Calculated properties

| crystal | symmetry | case | experiment | functional | result |
|---|---|---|---|---|---|
| orthorhombic Sm2Mn2CoSi5 | Ibam | - | - | PBE | a-axis lattice constant 9.551 Å; lattice constant b 11.94 Å; c-axis lattice parameter 5.495 Å |
| orthorhombic Pd2Ag3Cu2Ga | Pmmm | - | - | PBE | crystallographic density Dx 9.920 g/cm3; average nearest-neighbor distance 2.698 Å; a-axis lattice constant 3.816 Å; lattice constant b 4.148 Å; c-axis lattice parameter 7.754 Å; mean Pd-site bond distance (CN = 12) 2.794 Å |
| L11 PtPd | - | - | - | r2SCAN | V/N 15.1 Å³ per atom |
| InSb | P4/mmm | at 0.5 GPa | InSb (zincblende, F-43m) at ambient pressure: density 5774 kg/m³ (300 K) | PBEsol | a-axis lattice constant 3.050 Å; c-axis lattice parameter 5.978 Å; crystallographic density Dx 7.065 g/cm3; average nearest-neighbor distance 2.989 Å; distance from indium to the closest atom in its first coordination shell 2.989 Å; longest In–neighbour distance in the first coordination sphere 3.050 Å |